Crystal & System & Method & Remark & Result \\
\hline
amorphous In-Ga-Zn-O (In:Ga:Zn = 1:4:1) & Ga atom (bonded to 4 O; 3.08 Å from the defect) at an O vacancy holding one H (charge -1; as H on metal; the missing O was bonded to 1 In and 2 Ga; nearest metals Ga at 1.5 Å, In at 1.6 Å, Ga at 2.3 Å, Ga at 3.3 Å and Zn at 3.6 Å) & DFT (r2SCAN) & such values missed their lab check; a learned potential made the glass; metals trap two of the electrons, and in HSE06 such forms are almost never as stable as charge +1 & NQCC C_Q for Ga-71 19.9 MHz; quadrupole asymmetry parameter η 0.39 \\
a-InGaZnO$_4$ (low density, 5.53 g/cc) & O atom (bonded to 1 In, 2 Ga and 1 Zn at 1.90 to 2.24 Å), quenched structure 1, no defects & r2SCAN with semicore states & such values missed their lab check; a learned potential made the glass & ¹⁷O quadrupole coupling C_Q (eQV_zz/h) 2.32 MHz \\
hydroxylated α-cristobalite SiO$_2$(101) (single silanols, 4.9 OH/nm²) & surface O atom (bonded to H and Si, and to Y of the adsorbate; 0.1 Å above the adsorbate-free surface's top heavy atom) beside intact adsorbed YCp3, coverage 0.61 × 10¹⁴ cm⁻² & r2SCAN+rVV10 & - & length of the O–H bond 0.97 Å; length of the O–Si bond 1.64 Å; O–Y bond length to the adsorbate 2.48 Å \\
V_O+H complex in a-InZnO with In:Zn = 1:5 & mean value over the sites & DFT (r2SCAN) & a learned potential made the glass; not checked against measurements; the RPA puts such levels lower in energy; leaves out sites that trap nothing, so probably too deep for the whole film; some of its traps are shallow in r2SCAN, and may ionise in a larger cell & (+/-) level's depth below the conduction band minimum -1.04 eV; (+1/-1) charge transition level below the conduction band minimum, after any downhill hop in each charge state -1.08 eV \\
gas-phase reaction BH2(NHMe) → BH2 + NHMe & - & PBE0-D3(BJ) & not checked against measurements & bond-breaking enthalpy at 298 K 563.1 kJ mol⁻¹; reaction entropy ΔS$_r$ (298 K, 1 bar) 171 J/(mol K) \\
gas-phase ion-pair formation e⁻ + GeMe3(SiH3) → GeMe3⁺ + SiH3⁻ + e⁻ & - & ωB97M-V//ωB97X-D3(BJ) & not checked against measurements & thermochemical reaction threshold ΔE(0 K) 7.94 eV \\
amorphous In-Ga-Zn-O (In:Ga:Zn = 1:1:2) & O atom (neighbours Zn at 1.88 Å (which has 3 O), Zn at 2.09 Å (4 O), In at 2.13 Å (5 O), In at 2.26 Å (6 O); 2.23 Å from the defect) at an O vacancy (charge +2; the missing O was bonded to 1 Ga and 2 Zn; nearest metals Zn at 1.9 Å, Zn at 2.1 Å, Ga at 2.6 Å, Ga at 3.1 Å and Zn at 3.2 Å), 1 eV smearing, energy calibration from the experimental ZnO peak position & r2SCAN with a full core hole & not checked against measurements; a learned potential made the glass & O K-edge σ$_{abs}$ at peak 1 of 3 1.08 Mb; O K-edge XAS peak cross-section (peak 2 of 3) 0.53 Mb; σ$_{abs}$ at the 3rd of 3 O K-edge peaks 0.80 Mb \\
CH$_3$ adlayer on the Rh(211) surface & lateral cell area: 1.07 nm² & rev-vdW-DF2 & the surface itself rearranges; at best metastable in rev-vdW-DF2 & coverage-averaged adsorption energy at 14.1/nm², per adsorbate, negative when stable -1.38 eV \\
Ge(001)-(2×1):Br & reaction H2(g) + Br* → H* + HBr(g) (exchange with a surface group; the two bonds swap partners) at a surface Ge atom, lateral cell area of 2.56 nm² & RPBE//r2SCAN+rVV10 & not checked against measurements & E$_a$ (relative to the adsorbed state) 2.18 eV; E$_{TS}$ − E(separated reactants) 2.21 eV; activation energy of the reverse reaction starting from the adsorbed products 1.76 eV \\
p(2×1)-O/Mo(110) (0.5 ML, threefold hollow) & surface Mo atom (bonded to O and 10 Mo, and to O of the adsorbate; 1.1 Å below the adsorbate-free surface's top heavy atom) beside intact adsorbed acetic acid, coverage 0.89 × 10¹⁴ cm⁻² & PBEsol ΔSCF on r2SCAN+rVV10 geometries & - & E$_B$(Mo 3d5/2) (E$_F$ = 0, calibrated to one experimental line) 228.15 eV; ΔBE(Mo 3d5/2) vs. the substrate peak 0.26 eV \\
short-circuited Ni(111)/wurtzite GaN(0001)/Ni(111) capacitor & 8-cation-layer film, fcc Ni electrodes strained to the film's lattice, monodomain, sharp interfaces & PBEsol with a finer k-mesh on r2SCAN+rVV10 geometries & the same calculation in r2SCAN+rVV10 missed its lab check; includes any change in the interface's bonding & ferroelectric modulation of the electron barrier height (polarisation away from minus towards the electrode) -0.49 eV \\
CO$_2$ on 1 ML OH-capped 4H-SiC(0001) (one OH atop each top Si) & adsorbed as the whole molecule, 1.02 per square nanometre & ωB97M-V//r2SCAN+rVV10 & not checked against measurements; an idealized termination & E$_{ads}$ (negative for stable adsorption) -0.25 eV \\
Sr and Hf co-doped wurtzite GaN (12.5% and 12.5% of cation sites, respectively) & 0 GPa, Ga$_{36}$Sr$_6$Hf$_6$N$_{48}$ quasirandom supercell, single configuration & DFT (PBEsol) & not checked against measurements & static relative permittivity ε$_r$ normal to c at constant strain 12.19; static relative permittivity ε$_r$ along c at constant strain 13.72 \\
perovskite CaTiO3 with 3 Zr for Ti in 8 formula units & one quasi-random cell, stress-free, space group P1, pseudocubic axes a ≤ b ≤ c, single domain at 0 K and fixed strain & DFT (PBEsol) & the same calculation in r2SCAN+rVV10 missed its lab check; the cell is polar, so this may be a frozen ferroelectric's response; r2SCAN+rVV10 overestimates undoped CaTiO3's permittivity & orientationally averaged static dielectric constant 67.9; static dielectric tensor component ε$_{aa}$ 82.1; static dielectric constant along b 72.2; static permittivity ε$_c$ 49.3 \\
monoclinic HfO$_2$ & $\mathrm{Si_{Hf}}$–$\mathrm{O_{i}}$ pair, charge -1, spin 1/2, about C1 symmetry, nucleus: O with 1 O at 1.98 Å and 3 Hf at 2.14 to 2.16 Å, with the most spin & hybrid DFT (HSE06) & this charge is never the stable one & isotropic part of the ¹⁷O hyperfine tensor -63.8 MHz; ¹⁷O axial hyperfine parameter b with A∥ = a + 2b -77.8 MHz; nuclear quadrupole coupling constant of ¹⁷O -6.06 MHz; η 0.15; spin-up minus spin-down electron count in the atom's Voronoi cell 0.468 electrons; s-projected spin magnetization within the atom's PAW sphere 0.011 electrons \\
H adatom on freestanding monolayer 1T-ZrSe$_2$ & - & dielectric-dependent range-separated hybrid r2SCAN & - & stable defect charge q (E$_F$ = midgap) 1 e; most positive stable charge state 1 e; most negative stable charge state -1 e \\